First-principles data

Compound; Symmetry; Case; Theory; Remark; Result
Al7As5Sb2; R3m; neutral As vacancy (site 3 of 5), 42-atom cell, from the pure elements; SevenNet-l3i5+D3(BJ) (machine-learned potential); -; energy of formation 3.53 eV
SrB₂C₂; I4/mcm, #140; -; HSE06; -; volume 11.8 Å³ per atom
C11b AlCr₂; -; Lu at the Cr position, 1 in every 18 substituted; PET-OMat-S (machine-learned potential); -; substitution energy E_sub 2.35 eV
(100)-oriented Cu₅Au₂Pd₄ surface; C2/m, #12; 12.8 Å thick film; OFR2; doubtful; electronic density of states near the Fermi level (within about 0.2 eV) 0.395 states/eV per atom
FeGe₂; P4₂/mnm, #136; -; r2SCAN; -; "polycrystalline shear modulus in the Voigt-Reuss-Hill approximation 70.34 GPa; VRH-averaged elastic modulus E 178.3 GPa; elastic constant C11 183.9 GPa; elastic constant C12 151.3 GPa; elastic constant C13 60.15 GPa; elastic constant C33 241.8 GPa"
HfSnPt2Se8; P2/m; Fe substituting for Pt (site 2 of 2), 1 in 4; MS2; -; "total magnetization of the cell 1.901 Bohr magnetons; max. atomic spin moment m_s 1.731 Bohr magnetons"
Mn₂₃C₆; Fm3̄m, #225; Cu at the Mn position (12-fold site), 1 in every 23 substituted; MACE-MPA-0 (machine-learned potential); -; substitution energy E_sub 1.00 eV
Cs2AgNbS4; Fddd; (010) surface, 14.1 Å film; PET-MAD-S 1.6+D3(BJ) (machine-learned potential); -; surface energy 0.33 J/m²
CuGe2As3; Cm; -; vdW-DF3-opt1; -; electronic density of states near the Fermi level (within about 0.4 eV) 0.145 states/eV per atom
(101̄0)-oriented Ge₅Si surface; P6̄2m, #189; hydrogen-terminated film, 11.9 Å thick; TM; doubtful: the run may have ended in a false, metastable or unconverged electronic or spin state; conduction band minimum below the vacuum level 3.65 eV
Zn2Ga3Al6; R-3m; -; vdW-DF2; -; electronic density of states near the Fermi level (within about 0.4 eV) 0.345 states/eV per atom
Hf₂Ge; I4/mcm, #140; Cr at the Ge position, 1 in every 8 substituted; r2SCAN; -; "lattice parameter a 6.600 Å; cell parameter along the c axis 5.296 Å; avg. dopant–NN distance (10 neighbors) 2.789 Å; relative variation of the volume per atom 0.695 %"
PtAg5; P4/mmm; (110) surface, 4.0 Å film; HSE06; doubtful; work function 4.58 eV
GaInLiNaS₄; I4̄, #82; -; PBEsol; -; volume 23.1 Å³ per atom
In3GaP2Sb2; Pm; neutral In vacancy (site 1 of 3), 32-atom cell; PBEsol; -; electronic density of states near the Fermi level (within about 0.4 eV) 0.188 states/eV per atom
Ca2TeF2; I4/mmm; La substituting for Ca, 1 in 10; rMS-RPBEl; -; "total magnetization of the cell 1 Bohr magnetons; max. atomic spin moment m_s 0.310 Bohr magnetons"